Compound, Space group, System, Theory, Result
ZnO, I4/m, "(110) surface, 11.6 Å film", PBEsol, γ_surf 0.52 J/m²
CoNi2, I41/amd, "(001) surface, 5.2 Å film", BEEF-vdW, theoretical energy band gap 0.00 eV